trigonal La2MgIn9 (P-3m1) was studied in PET-OMAD-S (machine-learned potential), where its ΔE_f equals -0.3 eV atom⁻¹. Within RPBE+D3, a two-dimensional (2D) nanosheet of tetragonal SiS2 (silicon disulfide) (P42/nmc) (3 ML) is found to have an electron affinity (EA) of 4.0 eV. A two-dimensional (2D) nanosheet of monoclinic SnGeBi4Te8 (C2/m) (2 ML) was studied in rev-vdW-DF2, where its ionisation energy equals 5.1 eV. SnGeSi2O8 (Immm) was studied in PBEsol, where its reciprocal of the direction-averaged inverse hole effective mass equals 1.310 mₑ, its shear modulus (VRH average) equals 140.4 GPa, its polycrystalline Young's modulus (Hill) equals 354.4 GPa, its frequency of the highest optical mode at Γ in the computed cell equals 878.0 cm^-1 and its energy relative to the composition-weighted average of GeSiO4 and SnSiO4 in their Cmmm forms equals 22.41 meV atom⁻¹. The (101) surface of CoNiSi4 (P4/mmm) (6.2 Å film) was studied in PET-MAD-S 1.6 (machine-learned potential), where its specific surface energy equals 1.5 J/m^2. Within LDA, FeB-type manganese monoboride(001) surface (4.1 Å slab) (remark: doubtful) is found to have a D(E) averaged from about 0.2 eV below to about 0.2 eV above E_F of 0.551 states/eV per atom, a spin polarisation near the Fermi level of 44.26 % and a highest spin moment of any atom of 2.482 μB. Within SevenNet-l3i5+D3(BJ) (machine-learned potential), trigonal CuAlNCl (P3m1) is found to have a shear modulus (VRH average) of 46.77 GPa, a polycrystalline Young's modulus (Hill) of 125.1 GPa, an elastic tensor component C11 of 222.7 GPa, an elastic tensor component C12 of 107.1 GPa, an elastic tensor component C13 of 68.95 GPa and an elastic tensor component C33 of 222.6 GPa. Within PET-OMAD-S (machine-learned potential), cubic ordered SnAs0.25P0.75 (Pm-3m) is found to have a V/N of 22 Å^3/atom. A two-dimensional (2D) nanosheet of monoclinic NbZrS2Te2 (P2/m) (number of layers: 1) was studied in r2SCAN+rVV10, where its work function Φ equals 4.9 eV. Zinc incorporated on the lithium sublattice in layered α-lithium metaaluminate (substituted fraction x = 1/16) was studied in LDA, where its lattice constant a equals 2.793 angstrom, its length of lattice vector c equals 14.22 angstrom, its doped-site bond distance d_avg, averaged over the 6 nearest neighbours equals 2.189 angstrom and its change in cell volume per atom equals 2.914 %. NiSi2 (Fm-3m) was studied in LDA, where its D(E) averaged from about 0.2 eV below to about 0.2 eV above E_F equals 0.295 states/eV per atom and its average band velocity magnitude at E_F equals 6.769 10⁵ m/s. Neutral interstitial boron in half-Heusler MgCuSn (supercell of 24 atoms) was studied in PBE, where its maximum host-atom displacement Δr_max equals 0.243 angstrom. monoclinic Ni3PtGeSi3 (Pm) was studied in PBEsol (remark: doubtful: it includes the strain energy of another functional's geometry), where its ΔE_f equals -0.5 eV atom⁻¹. A neutral Pd vacancy in BaPd2As2 (P2/m) (30-atom cell) was studied in r2SCAN, where its D(E) averaged from about 0.4 eV below to about 0.4 eV above E_F equals 0.346 states/eV per atom. Zr substituting for Ti (next to 2 Ag, 4 Cu and 8 Ti) in Ti2AgCu (P4mm) (1 in 16) was studied in PBEsol, where its D(E) averaged from about 0.4 eV below to about 0.4 eV above E_F equals 0.607 states/eV per atom. Within PBE, the (010) surface of Ga3AlAs2P2 (Cm) (9.8 Å film) is found to have an electron affinity (EA) of 4.3 eV.